Calculated properties

We ran PET-OMat-S (machine-learned potential) on the Hᵢ⁰ defect in nickel digermanide (Fm-3m) (supercell of 24 atoms, under germanium-rich conditions) and found that its formation energy is 1.15 eV.
When the V_Sn⁰ defect in NiPdSnZr (F-43m) (32 atoms per supercell, pure elements as reference) is calculated with DFT-r2SCAN, the formation energy is 2.30 eV.
When the V_Al⁰ defect in AlTi₂Zn (P4/mmm) (32 atoms per supercell, pure elements as reference) is calculated with OFR2 (remark: doubtful: it includes the strain energy of another functional's geometry), the formation energy is 3.03 eV.
We ran DFT-HSE06 on the V_Ti⁰ defect in Mn₄TiW (F-43m) (24 atoms per supercell, pure elements as reference) (remark: doubtful: it includes the strain energy of another functional's geometry) and found that its formation energy is 3.82 eV.
We ran DFT-PBEsol on the V_Te⁰ defect (8-fold site) in SrTe₂ (Pnma) (supercell of 24 atoms, under strontium-rich conditions) and found that its formation energy is -0.66 eV.
When the V_Ba⁰ defect in BaIrP₂Rh (I-4m2) (25 atoms per supercell, pure elements as reference) is calculated with DFT-HSE06 (remark: doubtful: it includes the strain energy of another functional's geometry), the formation energy is 2.25 eV.
When the V_In⁰ defect in CuHf₂InO₆ (R3) (40 atoms per supercell, pure elements as reference) is calculated with BEEF-vdW (remark: doubtful: it includes the strain energy of another functional's geometry), the formation energy is 3.67 eV.
When the V_S⁰ defect (site 2 of 3) in ordered W₀.₂₅Mo₀.₇₅S₁.₅Se₀.₅ (Imm2) (24 atoms per supercell, pure elements as reference) is calculated with DFT (LDA) (remark: doubtful: it includes the strain energy of another functional's geometry), the formation energy is 3.90 eV.
When the V_Au⁰ defect (4-fold site) in Al₄Au₃MgSr₂ (P-4m2) (30 atoms per supercell, pure elements as reference) is calculated with DFT-r2SCAN, the formation energy is 2.53 eV.
We ran DFT-r2SCAN on a neutral O vacancy (site 3 of 4) in MgNiP2O7 (C2) (33-atom cell, from the pure elements) and found that its formation energy is 4.56 eV.
When the Nb_Te⁰ defect (4-fold site) in CoNbTe₂ (P3m1) (36 atoms per supercell, pure elements as reference) is calculated with r2SCAN+rVV10, the formation energy is 4.32 eV.
We ran DFT-r2SCAN on the V_Mg⁰ defect (next to 12 Mg) in BiMg₁₄Mn (P-6m2) (32 atoms per supercell, pure elements as reference) (remark: doubtful) and found that its formation energy is 0.86 eV.